Task: estimate the r²SCAN0 result for the cesium sodium cadmium phosphide CsNaCd2P2 (P-3m1).
Answer: computed E_gap 2.04 eV

Task: estimate the HSE06 result for the tin oxide Sn2O3 (P2_1/c) ((001) in-plane biaxial strain of -2.25%, no out-of-plane cell relaxation).
Answer: computed E_gap 2.13 eV

Q: What does r²SCAN+D3(BJ) give for Mo2ReSSe5 (Cm) (-2.4% biaxial strain in the (001) plane)?
A: The mean atomic volume is 19.2 Å³ per atom.

Task: estimate the optB88-vdW result for Zr3Se2Te4 (P-3m1).
Answer: E_f -1.16 eV/atom

Q: What does PBEsol give for GaAlSSe2 (Cc)?
A: The computed E_gap is 2.06 eV.

Q: What does PBEsol give for Rb4SSe (P4/mmm) (-0.5% biaxial strain in the (001) plane)?
A: The mean atomic volume is 39.5 Å³ per atom.

Task: estimate the PBEsol result for B4PAsSb2 (Pmm2) (under an applied pressure of 2 GPa) (remark: without LO-TO splitting).
Answer: highest phonon wavenumber at q = 0 (without LO–TO splitting) 710 cm^-1

Q: What does PET-OMat-S (machine-learned potential) give for intermetallic W3Cr5 (P4/mmm)?
A: The lowest Γ-point phonon frequency excluding acoustic modes (imaginary reported as negative) is 68.96 cm^-1.

Task: estimate the PBEsol result for intermetallic Mg2PtCu (P4/mmm).
Answer: Hill shear modulus 28.45 GPa, VRH Young's modulus 78.22 GPa, unscreened plasma energy averaged over polarisation directions 6.950 eV, Drude ħω_p (ab-plane component) 7.714 eV, free-carrier plasma energy in the c direction 5.092 eV and (ρλ)_avg over directions 10.14 10⁻¹⁶ Ω m²

Task: estimate the r2SCAN result for intermetallic Co7Al (Fm-3m) (+1.5% strain along [001], no Poisson relaxation) (remark: without LO-TO splitting).
Answer: highest phonon wavenumber at q = 0 (without LO–TO splitting) 370 cm^-1

Task: estimate the SevenNet-l3i5 (machine-learned potential) result for CdMn2NAs (Cmcm) (remark: doubtful: it relaxed to a cell whose proportions differ from the given one's by over 8%).
Answer: bulk modulus K 57 GPa

Q: What does PBEsol give for the cesium aluminum telluride CsAlTe2 (C2) (at the lattice parameters of CsGaTe2)?
A: The mean nearest-neighbor separation is 2.910 Å and the mean Al-site bond distance (CN = 4) is 2.631 Å.

Q: What does vdW-DF3-opt1 give for the hafnium zirconium gallium nitride Hf5ZrGa2N2 (Amm2)?
A: The mean atomic volume is 16.2 Å³ per atom.

Task: estimate the PBEsol result for BaCaMg4Sb2Bi2 (Cm) (remark: doubtful).
Answer: conduction-band effective mass 0.31 m_0

Task: estimate the HSE06 result for intermetallic Lu2CuAl3 (Cm).
Answer: lowest Γ-point phonon frequency excluding acoustic modes (imaginary reported as negative) 61.73 cm^-1

Q: What does HSE06+D3 give for CaMgAsI (R-3m)?
A: The computed E_gap is 2.55 eV.

Q: What does HSE06 give for GaAl2AsN2 (P3m1)?
A: The DOS within ~0.4 eV of EF is 0.094 states/eV per atom.

Task: estimate the PBEsol result for RbCdIrBr5Cl (P1).
Answer: Hill shear modulus 6.15 GPa, VRH Young's modulus 16.30 GPa, maximum zone-centre vibrational frequency of the computational cell 305.4 cm^-1, ΔH_mix relative to RbCdIrCl6 (P312) and RbCdIrBr6 (P312) -0.373 meV atom⁻¹, Poisson's ratio (Voigt–Reuss–Hill average) 0.324 and vL (polycrystal) 2.267 km s⁻¹

Q: What does r2SCAN give for WRh (Pmma)?
A: The mean atomic volume is 14.6 Å³ per atom.

Task: estimate the SevenNet-l3i5 (machine-learned potential) result for HfZr2VN4 (Pmmm) (remark: without LO-TO splitting).
Answer: highest phonon wavenumber at q = 0 (without LO–TO splitting) 531 cm^-1

Task: estimate the HSE06 result for KCa2TaO5 (Immm).
Answer: computed E_gap 4.78 eV

Task: estimate the HSE06 result for LuSb2O4Cl (P4/mmm) ((100) in-plane biaxial strain of +2.4%, no out-of-plane cell relaxation).
Answer: computed E_gap 1.79 eV

Task: estimate the PBEsol+DMFT result for the lutetium indium vanadium oxide LuInV2O8 (I-4m2).
Answer: largest persistent d-electron local moment in the paramagnet 0.029 μB and max. instantaneous d moment 1.477 μB

Task: estimate the r2SCAN result for the titanium vanadium palladium silicide TiVPd2Si4 (P4/mmm).
Answer: Hill shear modulus 13.43 GPa, VRH Young's modulus 39.25 GPa, elastic constant C11 167.5 GPa, elastic constant C12 165.8 GPa, elastic constant C13 161.1 GPa and elastic constant C33 191.5 GPa